According to DFT-PBE, CoZr3Ni2Si3 (P3m1) has a ΔH_f of -0.46 eV per atom.
At the PET-MAD-S 1.6 (machine-learned potential) level, Au4SnSb (R3) (at 2 GPa) shows a cell volume per atom of 20.2 Å3/atom.